Relaxed structures from a DFT study of one impact of a neutral 15 eV Ar atom on bare Si0.5Ge0.5(100), with buckled dimers (p(2×2)); incident along the normal, on a line that passes 0.80 Å from Ge at the top and 1.81 Å from Ge 1.5 Å below the top

They can include metastable forms, forms that only their symmetry keeps from distorting, and reference structures, such as a clean host or a free molecule. Many lattices were held, and may come from another functional. Learned potentials proposed many of the starting structures, and made any amorphous part.

A slab after an impact (56 Ge, 32 H and 56 Si atoms), relaxed in r2SCAN with the first 64 atoms held:
144
Lattice="11.0667 11.0667 0 -11.0667 11.0667 0 0 0 23.5" pbc="T T F"
H -0.809 1.954 2.036
H 0.807 3.582 2.037
H -3.584 4.721 2.046
H 1.93 4.685 2.029
H -1.934 6.326 2.044
H 3.584 6.371 2
H -6.343 7.488 2.036
H -0.83 7.505 2.044
H 4.724 7.489 2.036
H -4.725 9.119 2.042
H 0.831 9.102 2.049
H 6.342 9.119 2.042
H -9.139 10.234 2.016
H -3.599 10.225 2.018
H 1.928 10.234 2.016
H 7.467 10.225 2.018
H -7.469 11.909 2.015
H -1.946 11.907 2.006
H 3.598 11.909 2.015
H 9.121 11.907 2.006
H -6.363 12.983 2.021
H -0.809 13.021 2.036
H 4.704 12.983 2.021
H 0.807 14.649 2.037
H -4.695 14.666 2.016
H 6.372 14.666 2.016
H -3.584 15.788 2.046
H 1.93 15.752 2.029
H -1.934 17.393 2.044
H 3.584 17.437 2
H -0.83 18.571 2.044
H 0.831 20.168 2.049
Si 0 2.767 2.959
Si -2.767 5.533 2.959
Ge 2.767 5.533 2.959
Si -5.533 8.3 2.959
Si 0 8.3 2.959
Si 5.533 8.3 2.959
Ge -8.3 11.067 2.959
Ge -2.767 11.067 2.959
Ge 2.767 11.067 2.959
Ge 8.3 11.067 2.959
Ge -5.533 13.833 2.959
Si 0 13.833 2.959
Ge 5.533 13.833 2.959
Si -2.767 16.6 2.959
Ge 2.767 16.6 2.959
Si 0 19.367 2.959
Si 1.383 1.383 4.343
Ge -1.383 4.15 4.343
Si 4.15 4.15 4.343
Si -4.15 6.917 4.343
Si 1.383 6.917 4.343
Si 6.917 6.917 4.343
Ge -6.917 9.683 4.343
Ge -1.383 9.683 4.343
Ge 4.15 9.683 4.343
Ge 9.683 9.683 4.343
Ge -4.15 12.45 4.343
Si 1.383 12.45 4.343
Ge 6.917 12.45 4.343
Ge -1.383 15.217 4.343
Si 4.15 15.217 4.343
Si 1.383 17.983 4.343
Si 2.717 2.827 5.661
Si 0.045 5.519 5.685
Ge 2.773 8.249 5.737
Si -2.812 8.31 5.671
Si 8.24 8.355 5.661
Si -5.498 11.034 5.695
Si 5.536 11.069 5.711
Si 2.712 13.902 5.652
Si 0.04 16.61 5.692
Ge 5.534 16.58 5.726
Ge 2.762 19.319 5.735
Ge -0.007 0.039 5.753
Ge 0.009 11.081 5.766
Ge 8.329 13.792 5.786
Ge -5.477 16.531 5.807
Ge -2.747 13.812 5.855
Ge -7.036 12.353 6.906
Ge -1.328 18.128 6.924
Ge -1.445 6.871 6.955
Ge 4.056 12.453 6.96
Si 1.379 20.734 7.014
Si 1.366 4.157 7.117
Si 1.383 9.629 7.051
Si 1.363 15.221 7.105
Si 6.901 15.162 7.067
Si -1.348 1.391 7.218
Ge 4.209 6.926 7.224
Ge -4.177 9.645 7.159
Ge 6.895 9.706 7.162
Si -1.335 12.44 7.227
Ge 4.16 17.958 7.23
Si -3.966 15.282 7.295
Si -2.828 5.51 8.321
Si -8.339 10.974 8.285
Si 2.725 11.03 8.32
Si -2.653 16.868 8.327
Ge -0.043 8.251 8.4
Ge 5.485 13.79 8.435
Ge 0.04 19.432 8.429
Si 0.023 2.799 8.519
Si 0.071 13.827 8.515
Ge 2.726 5.532 8.6
Si -5.542 8.284 8.631
Si 5.571 8.336 8.641
Ge -2.698 10.991 8.606
Ge 8.361 11.066 8.647
Ge 2.702 16.558 8.636
Ge -5.996 13.353 8.829
Si -9.633 12.345 9.677
Ge -1.398 4.298 9.807
Si -4.063 6.85 9.823
Si -7.098 9.658 9.805
Si 4.124 9.845 9.766
Si 1.472 12.382 9.804
Ge -1.349 15.344 9.777
Ge -3.765 14.768 9.866
Si -4.06 17.982 9.885
Si -1.421 9.481 9.974
Ge 1.389 18.108 10.049
Si -1.43 20.606 10.013
Ge 4.258 4.304 10.066
Ge 1.553 7.138 10.07
Ge 7.085 12.634 10.084
Ge 4.036 15.06 10.076
Ge -4.006 12.353 10.199
Si 0.652 21.387 10.545
Si -0.617 6.419 10.584
Si 0.653 10.351 10.566
Si -6.179 11.606 10.628
Si 4.922 11.885 10.57
Si 6.181 15.884 10.613
Si -0.784 17.424 10.638
Ge -7.805 13.272 10.958
Si -4.979 16.279 11.3
Ge -3.096 3.412 11.536
Ge -2.419 7.808 11.475
Ge -8.707 8.847 11.504
Ge 2.484 8.998 11.473
Ge 3.11 13.227 11.526
Ge -2.468 18.965 11.505

A slab after an impact (56 Ge, 32 H and 56 Si atoms), relaxed in r2SCAN with the first 64 atoms held:
144
Lattice="11.0667 11.0667 0 -11.0667 11.0667 0 0 0 23.5" pbc="T T F"
H -0.809 1.954 2.036
H 0.807 3.582 2.037
H -3.584 4.721 2.046
H 1.93 4.685 2.029
H -1.934 6.326 2.044
H 3.584 6.371 2
H -6.343 7.488 2.036
H -0.83 7.505 2.044
H 4.724 7.489 2.036
H -4.725 9.119 2.042
H 0.831 9.102 2.049
H 6.342 9.119 2.042
H -9.139 10.234 2.016
H -3.599 10.225 2.018
H 1.928 10.234 2.016
H 7.467 10.225 2.018
H -7.469 11.909 2.015
H -1.946 11.907 2.006
H 3.598 11.909 2.015
H 9.121 11.907 2.006
H -6.363 12.983 2.021
H -0.809 13.021 2.036
H 4.704 12.983 2.021
H 0.807 14.649 2.037
H -4.695 14.666 2.016
H 6.372 14.666 2.016
H -3.584 15.788 2.046
H 1.93 15.752 2.029
H -1.934 17.393 2.044
H 3.584 17.437 2
H -0.83 18.571 2.044
H 0.831 20.168 2.049
Si 0 2.767 2.959
Si -2.767 5.533 2.959
Ge 2.767 5.533 2.959
Si -5.533 8.3 2.959
Si 0 8.3 2.959
Si 5.533 8.3 2.959
Ge -8.3 11.067 2.959
Ge -2.767 11.067 2.959
Ge 2.767 11.067 2.959
Ge 8.3 11.067 2.959
Ge -5.533 13.833 2.959
Si 0 13.833 2.959
Ge 5.533 13.833 2.959
Si -2.767 16.6 2.959
Ge 2.767 16.6 2.959
Si 0 19.367 2.959
Si 1.383 1.383 4.343
Ge -1.383 4.15 4.343
Si 4.15 4.15 4.343
Si -4.15 6.917 4.343
Si 1.383 6.917 4.343
Si 6.917 6.917 4.343
Ge -6.917 9.683 4.343
Ge -1.383 9.683 4.343
Ge 4.15 9.683 4.343
Ge 9.683 9.683 4.343
Ge -4.15 12.45 4.343
Si 1.383 12.45 4.343
Ge 6.917 12.45 4.343
Ge -1.383 15.217 4.343
Si 4.15 15.217 4.343
Si 1.383 17.983 4.343
Si 2.717 2.827 5.665
Si 0.045 5.521 5.697
Si -2.819 8.323 5.673
Ge 2.763 8.258 5.748
Si 8.256 8.323 5.678
Si -5.53 11.059 5.708
Si 5.542 11.057 5.713
Si 2.717 13.898 5.659
Ge -5.53 16.584 5.729
Si 0.048 16.589 5.689
Ge 5.544 16.574 5.73
Ge 2.765 19.327 5.747
Ge 0.016 0.018 5.773
Ge 0.007 11.087 5.772
Ge -2.737 13.804 5.798
Ge 8.342 13.788 5.791
Ge -1.47 6.867 6.95
Ge -7.015 12.416 6.965
Ge 4.048 12.427 6.958
Ge -1.449 17.933 6.955
Si 1.383 4.169 7.137
Si 1.359 9.619 7.07
Si 6.897 15.14 7.079
Si -4.175 15.17 7.095
Si 1.377 15.233 7.125
Si 1.379 20.696 7.079
Si -1.308 1.406 7.225
Ge -6.874 6.917 7.228
Ge 4.196 6.927 7.236
Ge -4.161 9.696 7.158
Ge 6.917 9.701 7.17
Si -1.327 12.475 7.227
Si -2.841 5.503 8.334
Si 2.708 11.019 8.334
Si -2.878 16.639 8.349
Ge -0.079 8.238 8.417
Si -8.349 11.027 8.363
Ge -5.622 13.797 8.435
Ge 5.464 13.767 8.441
Ge -0.065 19.315 8.407
Si 0.081 13.84 8.547
Si 0.07 2.796 8.559
Ge 2.78 5.506 8.644
Si -5.509 8.329 8.634
Si 5.572 8.337 8.643
Ge -2.678 11.049 8.628
Ge 8.384 11.093 8.634
Ge 2.753 16.582 8.633
Ge -1.377 4.314 9.798
Si -4.041 6.892 9.838
Si -6.964 9.803 9.823
Si 4.134 9.855 9.77
Si 1.497 12.404 9.835
Si -9.536 12.467 9.844
Ge -1.288 15.446 9.778
Si -4.049 17.981 9.887
Si -1.41 9.52 9.996
Si -1.369 20.64 9.956
Ge 1.573 7.132 10.075
Ge -4.07 12.502 10.075
Ge 7.115 12.652 10.09
Ge -6.872 15.129 10.06
Ge 4.076 15.082 10.074
Ge 1.541 18.194 10.079
Si -4.847 4.856 10.614
Si -0.603 6.442 10.573
Si -10.367 10.43 10.567
Si 0.673 10.373 10.579
Si -6.255 11.87 10.602
Si 4.952 11.899 10.56
Si -0.643 17.585 10.616
Ge -3.449 14.775 10.677
Si -5.108 16.314 11.215
Ge -3.064 3.447 11.532
Ge -2.401 7.83 11.494
Ge -8.612 8.982 11.476
Ge 2.49 9.008 11.472
Ge 3.149 13.256 11.537
Ge -7.931 13.36 11.535
Ge -2.415 19.008 11.468
